With DFT (r2SCAN), we obtain for Ta/ZnS(110) a specific interfacial energy of 0.0742 J/m².

With DFT (r2SCAN), we obtain for TiGe2/CdS(000-1) a specific interfacial energy of 0.275 J/m².

With DFT (r2SCAN), we obtain for Pd2Si/In2AsP(001) a specific interfacial energy of 0.751 J/m².

Calculations on Ga/InAlAs2(001) with DFT (r2SCAN) yield a specific interfacial energy of 0.301 J/m².

With DFT (r2SCAN), we obtain for ScAs/GaAs(001) a specific interfacial energy of 0.914 J/m².

Calculations on Zr5Ge3/Si(001) with DFT (r2SCAN) yield a specific interfacial energy of 0.444 J/m².

Calculations on Pd2Si/BAs(001) with DFT (r2SCAN) yield a specific interfacial energy of 0.823 J/m².

With DFT (r2SCAN), we obtain for BaSi on Si(110) a specific interfacial energy of 0.774 J/m².

With DFT (r2SCAN), we obtain for MoSi2/GaSb(110) a specific interfacial energy of 1.74 J/m².

Calculations on Os/Si(001) with DFT (r2SCAN) yield a specific interfacial energy of 1.03 J/m².

With DFT (r2SCAN), we obtain for GdSi on Si(001), with segregated Al a specific interfacial energy of 0.755 J/m².

Calculations on Nb/InGaP2(110) with DFT (r2SCAN) yield a specific interfacial energy of -0.853 J/m².

Calculations on Ti5Si3/InAlP2(001) with DFT (r2SCAN) yield a specific interfacial energy of 0.240 J/m².

With DFT (r2SCAN), we obtain for VSi2/CdS(10-10) a specific interfacial energy of 1.63 J/m².

Calculations on NiSi on Si(001), with segregated Zr with DFT (r2SCAN) yield a specific interfacial energy of 1.08 J/m².

Calculations on Gd5Si3 on Si(111) with DFT (r2SCAN) yield a specific interfacial energy of 0.133 J/m².

Calculations on Y3Si5 on SiGe(110) with DFT (r2SCAN) yield a specific interfacial energy of 0.521 J/m².

With DFT (r2SCAN), we obtain for NiGa/AlGaAs2(001) a specific interfacial energy of 1.01 J/m².

Calculations on Zr5Ge3/Ge(001) with DFT (r2SCAN) yield a specific interfacial energy of 0.550 J/m².

Calculations on SrSi/Si(001) with DFT (r2SCAN) yield a specific interfacial energy of 0.560 J/m².

With DFT (r2SCAN), we obtain for Pt2Ge on InAlP2(001) a specific interfacial energy of 0.416 J/m².

Calculations on Li/InAs(110) with DFT (r2SCAN) yield a specific interfacial energy of -3.14 J/m².

With DFT (r2SCAN), we obtain for Ga/Si(110) a specific interfacial energy of 0.810 J/m².

With DFT (r2SCAN), we obtain for the Ag/Rh metal–metal heterointerface a γ_int of 0.831 J/m² and a W_sep of 2.35 J/m².

Calculations on Pt2Ge on Si(111) with DFT (r2SCAN) yield a specific interfacial energy of -1.56 J/m².

Calculations on Au/Ru with DFT (r2SCAN) yield a γ_int of 1.06 J/m² and a W_sep of 2.66 J/m².

With DFT (r2SCAN), we obtain for GdSi/AlP(110) a specific interfacial energy of -0.531 J/m².

Calculations on NbGe2/Ge(001) with DFT (r2SCAN) yield a specific interfacial energy of 1.09 J/m².

Calculations on ZrGe/Si(001) with DFT (r2SCAN) yield a specific interfacial energy of 0.795 J/m².

Calculations on Ho on CdSe(0001) with DFT (r2SCAN) yield a specific interfacial energy of -2.50 J/m².

Calculations on Ho on GaAs(110) with DFT (r2SCAN) yield a specific interfacial energy of -3.63 J/m².

Calculations on Os on BeTe(001) with DFT (r2SCAN) yield a specific interfacial energy of 2.39 J/m².